r2SCAN+D3(BJ) predicts that the neutral S self-interstitial (S(i)) in ordered Hf0.5Zr0.5S2 (C2/c, No. 15) (36-atom host supercell) has a calculated widest DOS gap near the Fermi level EF of 1.311 eV and a calculated ε(lowest unoccupied) − ε(highest occupied) of 1.311 eV.